With PBEsol + Boltzmann transport with a constant mean free path, we obtain for La2PBr2 in P-3m1 (r2SCAN structure) (remark: the same calculation in r2SCAN missed its lab check; without dispersion, so weakly bound layers or chains may lie too far apart; so anisotropic that a polycrystal's value can lie far from the mean; numerically unsure, as it hardly conducts in one direction) a Hall carrier concentration nH at 295 K (from the magnitude of the mean RH) of 1.04 ×10²² cm⁻³.